DFT results

## cubic Laves phase NbCo2, uniaxially strained by -2.4% along [111]
DFT-PBEsol results
calculated E_gap: 0.00 eV
observed: unstrained NbCo2 (MgCu2 type, Fd-3m): band gap 0 eV (a metal, no gap)

## ScSbSe3 [P21/m], -0.8% isotropic strain within the (001) plane
HSE06+D3 results
longest Sc bond length in the first coordination shell: 2.804 Å
out-of-plane strain normal to (001): 0.614 %

## Sc4NiIn3 [P4/mmm], FM spin arrangement
SCAN results
DOS within ~0.4 eV of EF: 0.581 states/eV per atom
near-EF spin polarization: 16.86 %
maximum spin magnetic moment on a single atom: 0.304 μB

## VWO5 [C2/c]
SevenNet-0 (machine-learned potential) results
volume: 15.5 Å³ per atom